crystal & symmetry & system & theory & remark & ionization potential [eV] \\
\hline
rhombohedral Bi$_{3}$SbTe$_{6}$ & R$\bar{3}$m, rhombohedral & (0001) facet & r²SCAN+rVV10 & - & 5.51 \\
NdCuO2 & R-3m & (01-12) surface & r2SCAN & 4f levels left out & 4.36 \\
GaAl3O6 & P-1 & (001) surface & r2SCAN & - & 7.19 \\
CuCdAlS3 & Cm & (010) surface & r2SCAN & - & 5.39 \\
monoclinic LiNd$_{2}$OsO$_{6}$ & P2$_{1}$/c, monoclinic & (011) facet & r2SCAN & 4f levels left out & 3.64 \\
rhombohedral CdAlBiTe & R3m, rhombohedral & (11$\bar{2}$0) facet & r²SCAN+rVV10 & - & 4.97 \\
defect chalcopyrite CdAl$_{2}$Te$_{4}$ & - & (100) facet & r2SCAN & - & 5.59 \\
monoclinic Pb$_{3}$TiO$_{5}$ & P2$_{1}$, monoclinic & (101) facet & r2SCAN & - & 5.53 \\